First-principles data

According to the Boltzmann equation for a metal (on r2SCAN's electron-phonon coupling, with PBEsol's spin-orbit correction), Ag3Au4 in Immm has a 300 K mean free path of conduction electrons of 29.6 nm, an electron-phonon resistivity ρ_e-ph at T = 300 K of 3.67 μΩ cm, a 300 K resistivity of 8-nm-wide square nanowires from r2SCAN, corrected for spin-orbit interaction where applicable of 12.4 μΩ cm, a τ_Drude (300 K, r2SCAN, SOC-corrected where applicable) of 22.0 fs, a maximum-to-minimum directional resistivity ratio from r2SCAN with any spin-orbit coupling correction of 1.28 and a r2SCAN electron-phonon resistivity at 300 K in the lowest-resistivity direction, including any SOC correction of 3.33 μΩ cm.

At the phonons alone in PBEsol, at 300 K level, YAgSn in P63mc shows a 300 K mean free path of conduction electrons of 26.7 nm.

According to phonons alone in PBEsol, at 300 K, BaRh5As3 in Cmcm has a 300 K mean free path of conduction electrons of 3.7 nm.

According to phonons alone in PBEsol, at 300 K, BaPtAs in P213 has a 300 K mean free path of conduction electrons of 4.9 nm.

According to the Boltzmann equation for a metal (on r2SCAN's electron-phonon coupling, with PBEsol's spin-orbit correction), Hf6NiSb2 in P-62m has a 300 K mean free path of conduction electrons of 4.2 nm, an electron-phonon resistivity ρ_e-ph at T = 300 K of 46.20 μΩ cm, a 300 K resistivity of 8-nm-wide square nanowires from r2SCAN, corrected for spin-orbit interaction where applicable of 20.3 μΩ cm, a τ_Drude (300 K, r2SCAN, SOC-corrected where applicable) of 9.9 fs, a maximum-to-minimum directional resistivity ratio from r2SCAN with any spin-orbit coupling correction of 13.29 and a r2SCAN electron-phonon resistivity at 300 K in the lowest-resistivity direction, including any SOC correction of 17.72 μΩ cm.

According to phonons alone in PBEsol, at 300 K, CaCo2Si2 in I4/mmm has a 300 K mean free path of conduction electrons of 13.5 nm.

According to phonons alone in PBEsol, at 300 K, CaScPd2 in P4/mmm has a 300 K mean free path of conduction electrons of 13.2 nm.

According to phonons alone in r2SCAN, at 300 K, Zr2Mo2C3 in C2/m has a 300 K mean free path of conduction electrons of 5.2 nm and an electron-phonon resistivity ρ_e-ph at T = 300 K of 31.83 μΩ cm.

At the phonons alone in r2SCAN, at 300 K level, Hf2CuGe4 in Cmcm shows a 300 K mean free path of conduction electrons of 9.1 nm.

According to phonons alone in PBEsol, at 300 K, Sc3PbS in Cmcm has a 300 K mean free path of conduction electrons of 3.5 nm.